At the PBEsol level, V3Mn2ReCo3Pt3 (P-1, no. 2) (ε_biax = -1.5% in the (100) plane) (remark: doubtful) shows a volume per atom of 12.2 Å^3/atom.

According to r²SCAN+rVV10, In2AlP3 (C2/m, no. 12) has a volume per atom of 19.5 Å^3/atom.